## Al/W co-doped tetragonal ZrO<sub>2</sub> (P42/nmc) with 6.25% Al and 3.12% W on the cation sites, no applied stress, one SQS realization with cell contents Zr<sub>29</sub>Al<sub>2</sub>WO<sub>64</sub>
HSE06 on r²SCAN+rVV10 geometries results
remark: not checked against measurements; the tetragonal cell is distorted, and is tetragonal only on average
highest filled level relative to the polar Pca21 phase's (aligned at the anions): -0.10 eV
lowest empty level relative to the polar Pca21 phase's (aligned at the anions): 0.22 eV

## non-polar orthorhombic (Pbcn) HfO2 with C on 3.12% of the anion sites and compensating vacancies on 3.12% of the O sites, Hf<sub>32</sub>C<sub>2</sub>O<sub>60</sub> cell at its equilibrium lattice parameters
HSE06 on r²SCAN+rVV10 geometries results
remark: not checked against measurements
highest filled level relative to the polar Pca21 phase's (aligned at the anions): -2.20 eV
lowest empty level relative to the polar Pca21 phase's (aligned at the anions): -0.32 eV